First-principles data

- bare Al(111), surface Al atom (bonded to 8 Al, and to Mo of the adsorbate; level with the adsorbate-free surface's top heavy atom; one of 2 alike) beside the adsorbed product of the step MoCl5 → MoCl4* + Cl*, coverage 0.91 per nm²: r²SCAN ΔSCF on r²SCAN+rVV10 geometries (remark: its lab check passed, but had no case like this; the product may have lower forms) Al 2p3/2 core-level binding energy relative to E_F (calibrated against one experimental peak) 72.54 eV, Al 2p3/2 binding energy shift relative to the substrate peak -0.11 eV, Al 2p3/2 XPS shift due to initial-state effects, measured from the substrate's own peak -0.17 eV, Al 2p3/2 core-level shift from the substrate line (final-state part only) 0.06 eV
- SiO2(101) (α-cristobalite, single SiOH: 4.9 nm⁻²), Al atom (bonded to 4 Cl) of intact adsorbed Al2Cl6, at a coverage of 0.61/nm²: HSE06 ΔSCF on r²SCAN+rVV10 geometries (remark: its lab check passed, but had no case like this; partly dissociated, with a bond stretched by over 18%; its calibration, in a metal, may not carry over; at best metastable, as a reacted form is lower) BE(Al 2p3/2) relative to E_vac of the surface prior to adsorption (single-line experimental calibration) 81.18 eV
- AlN(10-10) (clean surface), surface Al atom (bonded to 3 N; 0.9 Å below the adsorbate-free surface's top heavy atom) beside reacted NF3 (split into N (on N) and 3 × F (on Al)), at a coverage of 1.08/nm²: r²SCAN ΔSCF on r²SCAN+rVV10 geometries (remark: its lab check passed, but had no case like this; its calibration, in a metal, may not carry over; other products may be lower) BE(Al 2p3/2) relative to E_vac of the surface prior to adsorption (single-line experimental calibration) 78.23 eV
- am-Al2O3 with a surface OH concentration of 7.2 per nm², surface Al atom (bonded to 4 O, and to C of the adsorbate; 1.5 Å below the adsorbate-free surface's top heavy atom) beside reacted AlMe3 (split into C2H6Al (on O) and CH3 (on Al)), at a coverage of 0.90/nm²: PBEsol ΔSCF on r²SCAN+rVV10 geometries (remark: its lab check passed, but had no case like this; one small patch, and a learned potential made the glass; the surface is metastable, as it has a lower form; its calibration, in a metal, may not carry over; other products may be lower) BE(Al 2p3/2) relative to E_vac of the surface prior to adsorption (single-line experimental calibration) 78.70 eV